Computed values

Task: estimate the r2SCAN+U result for the (10-14) surface of CoMnO3 in R-3 (ending in O over 2 O).
Answer: theoretical surface gap 1.20 eV